Calculated properties

| formula | symmetry | system | functional | remark | ΔE_sub [eV] |
|---|---|---|---|---|---|
| Cr₄TiSe₈ | P-3m1, trigonal | Bi_Se defect (4-fold site), 1 in 16 | LDA | doubtful: it includes the strain energy of another functional's geometry | 1.35 |